| Formula | Symmetry | Theory | Bulk modulus [GPa] |
|---|---|---|---|
| W₂Al₂S₅O₃ | No. 1 | PET-OMAD-S (machine-learned potential) | 122 |
| Ti₂TaNbGe₄As₄ | No. 107 | PET-MAD-S 1.6 (machine-learned potential) | 114 |
| InAl₄P₃Sb₂ | No. 160 | PET-OMAD-S (machine-learned potential) | 64 |
| Ba4Ga4Al3Si | I-42m | DFT-PBEsol | 28 |
| Fr₃CsBr₄Cl₄ | No. 38 | DFT (r2SCAN) | 9 |
| CoNi₂Cu₃Zn₃Al₃ | No. 35 | DFT-PBEsol | 152 |
| ZnHg₅Se₄Te₂ | No. 156 | optPBE-vdW | 39 |
| SnGe₃Si₆ | No. 160 | GFN1-xTB (tight binding) | 74 |
| Cs2HgBr | Cmcm | PET-OMat-S (machine-learned potential) | 6 |
| Sc2InGa2N5 | C2/m | DFT-PBEsol | 201 |
| SrNi₂Cu₃ | No. 191 | PET-OMat-S (machine-learned potential) | 96 |
| Ca2CdSO6 | R-3 | CHGNet 0.3.0+D3(BJ) (machine-learned potential) | 163 |
| ZrTiP₂O | No. 12 | SevenNet-0 (machine-learned potential) | 79 |
| Zr₃Pd₄Bi₄ | No. 121 | DFT-PBEsol | 103 |
| CaSr3S4 | P4/mmm | SevenNet-l3i5 (machine-learned potential) | 50 |
| Mg₄ZnCdS₆ | No. 12 | DFT (r2SCAN) | 82 |